Computed values

Task: estimate the PET-OMat-S (machine-learned potential) result for Ag substituting for Y in Y2C3N6 (space group C2/m) (1 in 6).
Answer: substitution energy E_sub 8.62 eV

Task: estimate the HSE06 result for oxygen on the fluorine site in AgScRb₂F₆ (space group I4/mmm) (on 1 of 18 sublattice sites) (remark: doubtful: it includes the strain energy of another functional's geometry).
Answer: substitution energy E_sub 3.84 eV

Task: estimate the PBEsol result for niobium on the tin site (site 1 of 3) in Sn₃HfO₈ (space group Cm) (on 1 of 9 sublattice sites).
Answer: substitution energy E_sub -2.07 eV

Task: estimate the PET-MAD-S 1.6 (machine-learned potential) result for lanthanum on the yttrium site in Al₂Au₈Y (space group C2/m) (on 1 of 4 sublattice sites).
Answer: substitution energy E_sub 0.11 eV

Task: estimate the SevenNet-l3i5 (machine-learned potential) result for fluorine on the nitrogen site in pyrite-type SiN₂ (on 1 of 16 sublattice sites).
Answer: substitution energy E_sub -2.05 eV

Q: What does HSE06+D3(BJ) give for tellurium on the sulfur site (site 1 of 5) in PtSn₃S₅Se₃ (space group Pm) (on 1 of 10 sublattice sites) (remark: doubtful: it includes the strain energy of another functional's geometry)?
A: The substitution energy E_sub is 0.96 eV.

Q: What does OFR2 give for iridium on the rhodium site (next to 12 Rh) in Rh₇Ta (space group Fm-3m) (on 1 of 28 sublattice sites) (remark: doubtful: it includes the strain energy of another functional's geometry)?
A: The substitution energy E_sub is -0.15 eV.

Q: What does PET-OMat-S (machine-learned potential) give for zinc on the copper site in Al₆CuNi₃ (space group P3m1) (on 1 of 4 sublattice sites)?
A: The substitution energy E_sub is 0.62 eV.

Q: What does TM give for indium on the gallium site (site 5 of 5) in Al₂Ga₅Sb₇ (space group Cm) (on 1 of 15 sublattice sites) (remark: doubtful: it includes the strain energy of another functional's geometry)?
A: The substitution energy E_sub is 0.17 eV.

Task: estimate the SOGGA result for nickel on the germanium site in Fe₃Ge (space group Pm-3m) (on 1 of 8 sublattice sites) (remark: doubtful: it includes the strain energy of another functional's geometry).
Answer: substitution energy E_sub 0.07 eV

Task: estimate the r2SCAN result for Mo substituting for Nb in MgNbPd6 (space group P4/mmm) (1 in 4).
Answer: substitution energy E_sub 1.75 eV

Task: estimate the HSE06 result for potassium on the calcium site in AuScCaSe₃ (space group P2₁/m) (on 1 of 4 sublattice sites).
Answer: substitution energy E_sub 1.98 eV